{"compound": "the reaction SiCl3CH3* → CH3* + SiCl3* on Si-terminated C54-TiSi2(111)", "method": "harmonic transition-state theory on optB88-vdW//rev-vdW-DF2", "remark": "the same calculation in rev-vdW-DF2 missed its lab check on barriers", "log10 of the forward rate constant in s⁻¹ (200 °C)": -10.4, "log10 of the forward rate constant in s⁻¹ (300 °C)": -6.3, "log10 of the forward rate constant in s⁻¹ (400 °C)": -3.4, "log10 of the backward rate constant in s⁻¹ (300 °C, per site at unit coverages)": -6.8, "log10 of the reaction probability per collision from the gas (300 °C)": -18.4}
{"compound": "CHC(a) → CH(a) + C(a) on a tetragonal MoSi₂(112) slab terminated by Si", "method": "harmonic transition-state theory on r2SCAN+rVV10//rev-vdW-DF2", "remark": "the same calculation in rev-vdW-DF2 missed its lab check on barriers; a much lower path may exist", "log10 of the forward rate constant in s⁻¹ (200 °C)": -10.4, "log10 of the forward rate constant in s⁻¹ (300 °C)": -6.3, "log10 of the forward rate constant in s⁻¹ (400 °C)": -3.3}
{"compound": "Al(CH₂CHCH₂)I₂* → AlI₂* + CH₂CHCH₂* on Al/Rh-terminated RhAl(110)", "method": "harmonic transition-state theory on rev-vdW-DF2", "remark": "this method missed its lab check on barriers", "log10 of the forward rate constant in s⁻¹ (200 °C)": 1.0, "log10 of the forward rate constant in s⁻¹ (300 °C)": 3.1, "log10 of the forward rate constant in s⁻¹ (400 °C)": 4.6, "log10 of the reaction probability per collision from the gas (300 °C)": 0.0}
{"compound": "bond scission in Ni(CO)₃* to give Ni(CO)₂* and CO* on NiSi(010) with a mixed Ni–Si termination (axis convention b < a < c)", "method": "harmonic transition-state theory on rev-vdW-DF2", "remark": "this method missed its lab check on barriers", "log10 of the forward rate constant in s⁻¹ (200 °C)": 11.5, "log10 of the forward rate constant in s⁻¹ (300 °C)": 11.8, "log10 of the forward rate constant in s⁻¹ (400 °C)": 12.0, "log10 of the backward rate constant in s⁻¹ (300 °C, per site at unit coverages)": 8.4}